DFT results

Calculations on Ge–Si bond cleavage in Ge(SiH3)(OH)2-SiH3 (a cluster model of SiGe) by HF2⁻ in aqueous solution (1 further explicit water, etchant at 1 mol/L, associative path) with PBE0-D3(BJ)/SMD//B3LYP-D4 (remark: this method missed its lab check; rough, as its top isn't a saddle; with so few waters the separated reactants lie too high, so the etchant seems too reactive; ωB97M-V's barriers for Ge and SiGe are far above those from measured etch rates) yield an activation free energy at 25 °C (largest rise from the reactants or any earlier minimum) of 131.9 kJ mol⁻¹ and a log10 of the pseudo-first-order Eyring rate constant per bond in s⁻¹ at 25 °C and 1 mol/L etchant of -10.3.